At the ωB97M-V/SMD//B3LYP-D4 level, the third TS in the oxidation of the Ge-Si linkage of GeH(OH)2-SiH3 (cluster model of SiGe) by H2SO5 in water (3 further explicit waters, etchant at 1 mol/L, its parts already together, multistep oxidation; at this point: Ge-O forms, O-O breaks and 3 H transfers) shows a Wiberg bond order (WBO) of the germanium–silicon bond to the leaving group of 0.14, an intrinsic atomic orbital partial charge on the central germanium atom of 0.68 e, a leaving-silicon IAO charge of 0.93 e and a WBI(Ge–O, forming) of 0.18. At the ωB97M-V/SMD//B3LYP-D4 level, the intermediate of hydrolytic Ge-Si bond cleavage by water in Ge(OH)F2-SiH3 (SiGe cluster) in aqueous solution (3 further explicit waters, in pure water, associative path; at this point: adduct) shows a Wiberg bond order (WBO) of the germanium–silicon bond to the leaving group of 0.91, an intrinsic atomic orbital partial charge on the central germanium atom of 1.38 e and a leaving-silicon IAO charge of 0.42 e.